## wurtzite AlN alloyed with In at 8.33% of the cation sites, (0001) film, in-plane biaxial strain +2%, a single quasi-random Al<sub>44</sub>In<sub>4</sub>N<sub>48</sub> configuration, best (lowest) unconstrained path found for reversing P in 48 f.u.
HSE06 on r2SCAN+rVV10 geometries results
computed energy gap (at the transition state): 4.21 eV